Simulation summary

[r²SCAN] La3Al2Sn2 (Immm), (100) surface, t_film = 4.4 Å: average nearest-neighbor distance = 2.916 Å, film thickness (nucleus to nucleus) = 2.935 Å, separation of the closest pair of atoms = 2.591 Å
[PBEsol] Ni2SnSb, (010)-oriented slab, around 10 Å in thickness, indices relative to the ordered structure's axes, outermost Sn exchanged for Au: average nearest-neighbor distance = 2.505 Å, height difference Δz between the highest and lowest atoms = 8.938 Å, distance from a substituted site to the nearest host atom in the film = 2.524 Å
[r²SCAN] IrPdGe2 (Pmn21), (010) surface, t_film = 11.1 Å: average nearest-neighbor distance = 2.473 Å, film thickness (nucleus to nucleus) = 10.44 Å, separation of the closest pair of atoms = 2.392 Å
[PBEsol] Mg2Ir3Zn6, (100) film, about 9 Å thick (on the ordered crystal's own axes), with In for the outermost Mg: average nearest-neighbor distance = 2.571 Å, height difference Δz between the highest and lowest atoms = 8.125 Å, distance from a substituted site to the nearest host atom in the film = 2.754 Å
[r²SCAN] Sc2Ge (P4/nmm), (101) surface, t_film = 10.6 Å: average nearest-neighbor distance = 2.760 Å, film thickness (nucleus to nucleus) = 9.150 Å, separation of the closest pair of atoms = 2.618 Å
[r²SCAN] Zr3AlN (Cmcm), (110) surface, 9.6 Å film: average nearest-neighbor distance = 2.326 Å, film thickness (nucleus to nucleus) = 8.430 Å, separation of the closest pair of atoms = 2.067 Å
[r²SCAN] Ti3Pd4In2 (P-3m1), (10-10) surface, t_film = 15.4 Å: average nearest-neighbor distance = 2.683 Å, film thickness (nucleus to nucleus) = 14.11 Å, separation of the closest pair of atoms = 2.621 Å
[r²SCAN] Cu2InSn (Pmmn), (001) surface, 21.3 Å film: average nearest-neighbor distance = 2.576 Å, film thickness (nucleus to nucleus) = 19.72 Å, separation of the closest pair of atoms = 2.466 Å
[r²SCAN] C40 NbSi2 (P6222), (0001) surface, t_film = 6.6 Å: average nearest-neighbor distance = 2.588 Å, film thickness (nucleus to nucleus) = 4.465 Å, separation of the closest pair of atoms = 2.563 Å
[PBEsol] Hf3Ti2In, (010)-oriented slab, approximately 13 Å in thickness, {110}-oriented in the parent tetragonal frame, aluminum in place of the outermost titanium: average nearest-neighbor distance = 2.967 Å, height difference Δz between the highest and lowest atoms = 11.08 Å, distance from a substituted site to the nearest host atom in the film = 2.977 Å
[HSE06] Sr5Se4Te (I4/m), (100) surface, t_film = 14.9 Å: average nearest-neighbor distance = 3.069 Å, film thickness (nucleus to nucleus) = 13.99 Å, separation of the closest pair of atoms = 2.963 Å
[r²SCAN] Co2AgCu (R-3m), (11-20) surface, t_film = 3.9 Å: average nearest-neighbor distance = 2.387 Å, film thickness (nucleus to nucleus) = 3.004 Å, separation of the closest pair of atoms = 2.112 Å
[rVV10] HfZrVS6 (P312), sheet, 1 layer: average nearest-neighbor distance = 2.466 Å, height difference Δz between the highest and lowest atoms = 2.893 Å, unit-cell edge length a = 6.191 Å
[HSE06] HgSnSe (P3m1), (11-20) surface, t_film = 6.2 Å: average nearest-neighbor distance = 2.880 Å, film thickness (nucleus to nucleus) = 6.140 Å, separation of the closest pair of atoms = 2.662 Å
[r2SCAN+D3(BJ)] MoTe2 (P21/m), sheet, 1 layer: average nearest-neighbor distance = 2.734 Å, height difference Δz between the highest and lowest atoms = 4.110 Å, unit-cell edge length a = 3.462 Å, unit-cell parameter b = 6.317 Å
[HSE06] K2TlVSe4 (I-42m), (100) surface, 7.8 Å film: average nearest-neighbor distance = 2.628 Å, film thickness (nucleus to nucleus) = 6.732 Å, separation of the closest pair of atoms = 2.245 Å
[r²SCAN] CoPd2 (C2/m), (100) surface, t_film = 4.8 Å: average nearest-neighbor distance = 2.485 Å, film thickness (nucleus to nucleus) = 4.139 Å, separation of the closest pair of atoms = 2.408 Å
[r²SCAN] Hf5Ru4Zn (P4/mmm), (110) surface, 9.1 Å film: average nearest-neighbor distance = 2.710 Å, film thickness (nucleus to nucleus) = 6.958 Å, separation of the closest pair of atoms = 2.616 Å
[r²SCAN] gamma-TaNO, (001) surface, t_film = 12.8 Å: average nearest-neighbor distance = 1.936 Å, film thickness (nucleus to nucleus) = 11.13 Å, separation of the closest pair of atoms = 1.872 Å
[HSE06] BeHgS2 (I-42d), (110) surface, t_film = 5.8 Å: average nearest-neighbor distance = 2.134 Å, film thickness (nucleus to nucleus) = 4.529 Å, separation of the closest pair of atoms = 2.005 Å
[PBEsol] CeP2 (P21/c), (010) surface, 6.2 Å film: average nearest-neighbor distance = 2.378 Å, film thickness (nucleus to nucleus) = 4.465 Å, separation of the closest pair of atoms = 2.175 Å
[r²SCAN] LaOsGe3 (I4mm), (100) surface, t_film = 17.7 Å: average nearest-neighbor distance = 2.570 Å, film thickness (nucleus to nucleus) = 15.92 Å, separation of the closest pair of atoms = 2.366 Å
[r²SCAN] Ta5Ru6Cu (Immm), (001) surface, t_film = 6.6 Å: average nearest-neighbor distance = 2.614 Å, film thickness (nucleus to nucleus) = 4.587 Å, separation of the closest pair of atoms = 2.589 Å
[r²SCAN] PdCu4 (C2/m), (010) surface, 7.3 Å film: average nearest-neighbor distance = 2.510 Å, film thickness (nucleus to nucleus) = 5.581 Å, separation of the closest pair of atoms = 2.495 Å